Computed values

Q: What does r²SCAN give for hexagonal Bi1 Fe3 (space group P6$_3$/mmc)?
A: The shear modulus of elasticity is 32 GPa and the elastic modulus (E) is 84 GPa.

Q: What does r2SCANh give for alpha-NbO2 (space group I41/a)?
A: The calculated direct gap E$_g$^dir is 1.48 eV, the crystal density is 5.92 g/cc and the formation energy ΔE$_{cp}$ relative to the most competing phases is -28 meV per atom.
In the lab, NbO2 (I41/a) shows a density of 5.9 g/cm³ (single crystal, 293 K).

Q: What does r²SCAN give for rhombohedral In1 Li1 Se2 (space group R-3m)?
A: The net magnetization is 0.00 Bohr magnetons per atom.

Q: What does r²SCAN give for triclinic Mo1 N5 Ta2 (space group P-1)?
A: The crystal density is 8.87 g/cc, the formation energy ΔE$_{cp}$ relative to the most competing phases is 79 meV per atom, the cohesive energy of the solid is 6.62 eV atom⁻¹ and the Fermi-level density of states is 0.03 per eV per atom.

Q: What does r²SCAN give for CaIn2TiO6 (space group P21)?
A: The formation energy from the elements is -2.57 eV atom⁻¹.

Q: What does r²SCAN give for tetragonal O3 Sr4 (space group P4mm)?
A: The average volume per atom is 23.0 Å³ per atom.

Q: What does r2SCAN+U give for RaCu2O3 (space group I41/amd)?
A: The shear modulus of elasticity is 23 GPa and the elastic modulus (E) is 65 GPa.

Task: estimate the r²SCAN result for ScPtAs (space group F-43m).
Answer: calculated E$_{gap}$ 0.00 eV

Task: estimate the r²SCAN result for monoclinic In1 Pd3 Si4 (space group Cm).
Answer: net magnetization 0.00 Bohr magnetons per atom

Q: What does r²SCAN give for trigonal Ca1 Ge4 In3 (space group P3m1)?
A: The net magnetization is 0.00 Bohr magnetons per atom.

Q: What does r²SCAN give for orthorhombic Cu2 O3 Sr2 (space group Fdd2)?
A: The crystal density is 5.22 g/cc and the cohesive energy of the solid is 4.79 eV atom⁻¹.

Task: estimate the r²SCAN result for rhombohedral B2 Ca1 O6 Pb1 (space group R-3).
Answer: crystal density 5.20 g/cc, formation energy ΔE$_{cp}$ relative to the most competing phases -11 meV per atom and cohesive energy of the solid 5.79 eV atom⁻¹

Task: estimate the r2SCAN+U result for tetragonal Mg1 O2 V1 (space group I4$_1$/amd).
Answer: net magnetization 0.00 Bohr magnetons per atom

Task: estimate the r²SCAN result for hexagonal CsMgCl$_3$.
Answer: formation energy from the elements -2.28 eV atom⁻¹

Task: estimate the r²SCAN result for tetragonal O4 Ti1 Tl4 (space group I-4).
Answer: crystal density 8.87 g/cc, formation energy ΔE$_{cp}$ relative to the most competing phases 29 meV per atom and cohesive energy of the solid 4.29 eV atom⁻¹

Task: estimate the r²SCAN result for Rb4Ba6Ni5Ir5O30 (space group R-3m) (remark: the magnetic order is undecided).
Answer: largest atom-resolved magnetic moment 1.77 Bohr magnetons, magnetic polarization J 0.25 T and ferromagnetic stabilization energy relative to the lowest competing magnetic order 0.0 meV per magnetic atom